We ran DFT-PBEsol on CrO6OsTl (11-20) (space group P312, no. 149) (thickness t = 10.2 Å) and found that its ionization potential (IP) is 5.73 eV.
We ran rVV10 on a sheet of HfSSe (space group C2/m) (2 layers) and found that its ionization potential (IP) is 5.93 eV.